Simulation summary

Zr2CuAs4 (P-4m2) (+1.5% biaxial strain in the (001) plane, other dimensions held) was studied in HISS, where its near-Fermi-level density of states (DOS, window half-width ≈ 0.2 eV) equals 0.145 states/eV per atom, its elastic strain energy equals 7.619 meV atom⁻¹ and its half-trace of the in-plane stress tensor (compression negative) equals 4.298 GPa.